DFT-r2SCAN run on Pd4FeNi4 (I4/mmm) finished: cell volume per atom = 12.8 Å^3/atom
DFT-r2SCAN run on Na2H4InO4F (P4/nmm) finished: cell volume per atom = 12.3 Å^3/atom
HSE06+D3 run on PbH3Cl (Cmc2_1) finished: cell volume per atom = 19.0 Å^3/atom
DFT-PBEsol run on Nb3Co3Ge2Si (P-62m) finished: cell volume per atom = 13.5 Å^3/atom